We ran vdW-DF-cx on TiTa2C2 (Immm) and found that its mean atomic volume is 12.6 Å³ per atom. We ran HSE on In2GaAlAsP3 (Cm) and found that its mean interatomic distance between arsenic and its 4 nearest neighbouring atoms is 2.504 Å and its mean interatomic distance between phosphorus and its 4 nearest neighbouring atoms is 2.478 Å.